According to HSE06 hybrid DFT, a Ga dopant on an Au site in TiAu<sub>4</sub> (C2/m, monoclinic) (substituted fraction x = 1/24) has a substitutional energy of 0.66 eV.
At the r2SCAN+D3(BJ)-ATM+SOC level, a Re dopant on a Mo site in TiMoSi (Pnma, orthorhombic) (substituted fraction x = 1/8) (remark: doubtful: it includes the strain energy of another functional's geometry) shows a substitutional energy of 0.04 eV.
According to PET-MAD-S 1.6 (machine-learned potential), Ge substituting for B (site 3 of 5) in GaB5P6 (P1) (1 in 10) has a substitutional energy of 1.34 eV.
According to SevenNet-0 (machine-learned potential), a Cu dopant on a Pt site in La<sub>2</sub>PtAuZn<sub>4</sub> (Amm2, orthorhombic) (substituted fraction x = 1/4) has a substitutional energy of 1.77 eV.